Calculations on Ca$_{2}$AuCu (P4/mmm, #123) with MACE-MPA-0 (machine-learned potential) yield an enthalpy of formation of -0.44 eV per atom. With RPA@r2SCAN, we obtain for MgScAu$_{2}$Si$_{2}$ (P-6m2, #187) an enthalpy of formation of -0.51 eV per atom. With hybrid DFT (HSE06), we obtain for CuTl$_{2}$PSe$_{2}$ (I-4m2, #119) an enthalpy of formation of -0.16 eV per atom. Calculations on Sr$_{2}$Ca$_{2}$Zn$_{2}$Bi$_{3}$As (Cm, #8) with BEEF-vdW yield an enthalpy of formation of -0.75 eV per atom. Calculations on PtCu$_{4}$ (I4/m, #87) with PET-OMAD-S (machine-learned potential) yield an enthalpy of formation of -0.10 eV per atom. Calculations on B$_{2}$AsSb (R3m, #160) with DFT-PBEsol yield an enthalpy of formation of 0.24 eV per atom. Calculations on ordered PbS$_{0.5}$Se$_{0.5}$ (I-42d, #122) with PET-OMat-S (machine-learned potential) yield an enthalpy of formation of -0.40 eV per atom. With DFT-PBEsol, we obtain for ZrV3P2 (I4mm) an enthalpy of formation of -0.93 eV per atom. Calculations on Ta$_{5}$VC$_{3}$ (P3m1, #156) with hybrid DFT (HSE06) (remark: doubtful: it includes the strain energy of another functional's geometry) yield an enthalpy of formation of -0.73 eV per atom. With SCAN, we obtain for Al$_{2}$GaP$_{3}$ (R3, #146) (remark: doubtful: it includes the strain energy of another functional's geometry) an enthalpy of formation of -0.64 eV per atom. With DFT-PBEsol, we obtain for Sc$_{8}$SiC$_{5}$ (I-4, #82) an enthalpy of formation of -0.48 eV per atom. Calculations on SrPt$_{2}$Al (R-3m, #166) with MS-PBEl (remark: doubtful: it includes the strain energy of another functional's geometry) yield an enthalpy of formation of -0.88 eV per atom.